Simulation summary

Compound	Space group	Case	Method	Remark	Result
α-Ga$_2$O$_3$	-	uniaxial [0001] strain of +2%, laterally clamped	DFT-LDA	-	hole conductivity effective mass (directional harmonic mean) 1.291 m0
BaSrHf2O6	Imm2	-	DFT-LDA	doubtful	hole conductivity effective mass (directional harmonic mean) 2.174 m0
HgGeSe$_2$	Pmn2$_1$	+1.2% (001) biaxial strain	DFT (PBEsol)	doubtful	hole conductivity effective mass (directional harmonic mean) 0.485 m0
TiSSe	-	2D form, lattice parameters set to SnSSe values	DFT (PBEsol)	-	hole conductivity effective mass (directional harmonic mean) 0.118 m0
Cs$_2$PNO$_6$	Pm	-2% (100) biaxial strain	DFT (PBEsol)	doubtful	hole conductivity effective mass (directional harmonic mean) 9.301 m0
In4AlP5	R3m	on the lattice of In4AlAs5	DFT (PBEsol)	-	hole conductivity effective mass (directional harmonic mean) 0.080 m0
Sc$_5$Al$_2$N$_7$	C2/m	-	LAK	-	hole conductivity effective mass (directional harmonic mean) 0.421 m0
SrCaZrTiO$_6$	P$\bar{4}$2c	-	DFT-LDA	-	hole conductivity effective mass (directional harmonic mean) 1.100 m0
SnGe$_3$SSe$_3$	Pm	4 GPa	DFT-LDA	doubtful: the gap is so narrow that the bands may be inverted	hole conductivity effective mass (directional harmonic mean) 0.233 m0
CuP2SbSe6	P-31c	+0.8% biaxial strain in the (11-20) plane	PBE+D3(BJ)	doubtful	hole conductivity effective mass (directional harmonic mean) 0.415 m0
TiSiO$_4$	F$\bar{4}$3m	+3.6% [110]/[001] shear strain	PW91	doubtful	hole conductivity effective mass (directional harmonic mean) 1.551 m0
GaAlN2	P3m1	+1% uniaxial strain along [0001]	MS2	-	hole conductivity effective mass (directional harmonic mean) 0.576 m0; strain energy per atom 1.127 meV atom⁻¹; uniaxial normal stress (compression negative) 3.395 GPa
Pb4SSeTe2	Pmm2	-	LDA (VWN)	-	hole conductivity effective mass (directional harmonic mean) 0.114 m0
LaZrNO$_2$	Pmma	5 GPa	revPBE	doubtful	hole conductivity effective mass (directional harmonic mean) 0.615 m0
HfSiC2	P63mc	-	DFT (PBEsol)	-	hole conductivity effective mass (directional harmonic mean) 0.387 m0
Ba2SrZr3O9	Cmmm	-	DFT (PBE)	doubtful	hole conductivity effective mass (directional harmonic mean) 1.224 m0
InAl$_3$P$_2$As$_2$	Pmm2	-	WC	-	hole conductivity effective mass (directional harmonic mean) 0.245 m0
Al$_2$SeS	Cm	-	PBE+D3(BJ)	-	hole conductivity effective mass (directional harmonic mean) 0.509 m0
Ca$_2$ZnO$_2$Cl$_2$	I4/mmm	5 GPa	PBEsol+D3	-	hole conductivity effective mass (directional harmonic mean) 0.683 m0
Na$_2$PdC$_2$	P$\bar{3}$m1	-2% (0001) biaxial strain	DFT (PBEsol)	doubtful	hole conductivity effective mass (directional harmonic mean) 0.759 m0
In$_2$Ga$_3$AsN$_4$	P1	under uniaxial strain of +0.8% in the [001] direction	DFT (PBEsol)	doubtful: the gap is so narrow that the bands may be inverted	hole conductivity effective mass (directional harmonic mean) 0.085 m0
BaSrTiSnO$_6$	Pmmm	2.5 GPa	DFT (r2SCAN)	-	hole conductivity effective mass (directional harmonic mean) 1.184 m0
CsBiF4	R-3m	at 6 GPa	DFT (r2SCAN)	-	hole conductivity effective mass (directional harmonic mean) 1.697 m0
CdMgSe$_2$	Cm	-	DFT (PBEsol)	-	hole conductivity effective mass (directional harmonic mean) 0.341 m0